Computed values

Cs₄CuNi₃O₈ (Amm2) | r²SCAN | E_form -1.27 eV/atom
Rb₃Ni₆S₈ (Amm2) | r2SCAN+rVV10 | E_form -0.76 eV/atom
B₈Se₁₂S₃I₆ (P6₃/m) | r2SCAN+rVV10 | E_form -0.15 eV/atom
LiFeW₃Cl₁₂ (P312) | r2SCAN+U+rVV10 | E_form -1.23 eV/atom
Y₂NbReN₆ (R3) | r²SCAN | E_form -1.12 eV/atom
KNbWO6 (Ima2) | r2SCAN+rVV10 | E_form -2.62 eV/atom
NaF (P6₃/mmc) | r²SCAN | E_form -2.91 eV/atom; vs measured: NaF (NaCl type, Fm-3m): formation enthalpy = -136 kcal/mol (298 K)
PdICl (P2₁/c) | rev-vdW-DF2 | E_form -0.42 eV/atom
KLaPdO₄ (P4/nmm) | r²SCAN | E_form -1.91 eV/atom
KPt₃Cu₂ (P6/mmm) | r²SCAN | E_form -0.17 eV/atom
RbMo₄O₁₂ (C2/m), spin-paired calculation | r2SCAN+rVV10 | E_form -2.17 eV/atom
Mg₃As₂ (P-4m2) | BEEF-vdW | E_form -0.57 eV/atom; vs measured: Mg3As2 (cubic, Ia-3): formation enthalpy = -0.873 eV/atom